DFT results

gas-phase dissociation GeH3(OSiMe3) → GeH3 + OSiMe3 by PBE0-D3(BJ)//ωB97X-D3(BJ) (remark: not checked against measurements) => bond dissociation energy at 0 K 4.25 eV
gas-phase dissociation ZnMe(iPr) → Zn(iPr) + CH3 by CCSD(T)//ωB97X-D3(BJ) (remark: not checked against measurements) => bond dissociation energy at 0 K 3.08 eV
MoCl2(NH2) → MoCl(NH2) + Cl (gas phase) by B2GP-PLYP-D3(BJ)//ωB97X-D3(BJ) (remark: not checked against measurements) => bond dissociation energy at 0 K 4.23 eV
gas-phase IrI(CO)3 fragmentation yielding IrI(CO)2 and CO by B2GP-PLYP-D3(BJ)//ωB97X-D3(BJ) (remark: not checked against measurements) => bond dissociation energy at 0 K 1.66 eV
gas-phase dissociation SnMe2(vinyl) → SnMe(vinyl) + CH3 by CCSD(T)//ωB97X-D3(BJ) (remark: not checked against measurements) => bond dissociation energy at 0 K 1.58 eV
the gas-phase dissociation CoCp(CO)(N2) → CoCp(CO) + N2 by r2SCAN-D4//ωB97X-D3(BJ) (remark: not checked against measurements; a ground state's spin is unsure) => bond dissociation energy at 0 K 0.76 eV
gas-phase dissociation GeH3(iBu) → GeH2(iBu) + H by PBE0-D3(BJ)//ωB97X-D3(BJ) (remark: not checked against measurements) => bond dissociation energy at 0 K 3.44 eV
gas-phase dissociation W(OMe)2 → W(OMe) + OCH3 by B2GP-PLYP-D3(BJ)//ωB97X-D3(BJ) (remark: not checked against measurements; a ground state's spin is unsure) => bond dissociation energy at 0 K 5.37 eV